DFT results

V_O near an interface of HfO2/SiO2/Si(001), 1.7 Å into the amorphous SiO2 from interface 3, the second interface of SiO2 with HfO2, at a site bonded to 2 Si | r²SCAN (remark: one site in one model; a metastable level in HSE06; not converged with the cell's size; the same calculation in HSE06 missed its lab check) | trap energy E_T − E_V for the +2/+1 transition, referenced to the Si valence band 0.61 eV
V_O near an interface of Hf0.5Zr0.5O2/SiO2/Si(001), 0.1 Å into the amorphous Hf0.5Zr0.5O2 from interface 2, the first interface of SiO2 with Hf0.5Zr0.5O2, at a site bonded to 1 Si + 2 Zr | r²SCAN (remark: one site in one model; one charge is only metastable; the glass itself may hold the carrier; not converged with the cell's size; the same calculation in HSE06 missed its lab check) | trap energy E_T − E_V for the 0/-1 transition, referenced to the Si valence band 0.93 eV
H_i near the SiO2/Si(001) interface in model 2, 0.1 Å into the Si from interface 1, bonded to 2 Si at charge +1, bonded to 1 Si at charge -1 | HSE (remark: one site in one model; a metastable level; includes a wider rearrangement of the stack; its rebonding leaves an atom further out short of a bond; its depth differs with its charge; this method missed its lab check) | trap energy E_T − E_V for the +1/0 transition, referenced to the Si valence band 0.83 eV | (+1/0) charge transition level below the CBM of Si 0.29 eV | +1/0 trap level above the valence band edge of amorphous SiO2 4.60 eV | trap level (+1/0) below E_C of a-SiO2 2.87 eV
nitrogen vacancy with added hydrogen near the interface between Si3N4 and (001) silicon, 3.7 Å into the amorphous Si3N4 from interface 1 | r²SCAN (remark: one site in one model; one charge is only metastable; the same calculation in HSE06 missed its lab check) | trap energy E_T − E_V for the 0/-1 transition, referenced to the Si valence band 2.07 eV